Computed values

formula  symmetry  case  method  remark  result
In7As3Sb4  Cm, No. 8  neutral missing In atom (V_In) (site 6 of 7), 42-site supercell, all Δμ = 0 relative to the elemental phases  r2SCAN+D4  doubtful: it includes the strain energy of another functional's geometry  formation energy E_f 2.59 eV
RuIr2Co  P4/mmm  (110) surface, 3.8 Å film  GGA-PBEsol  -  workfunction 5.38 eV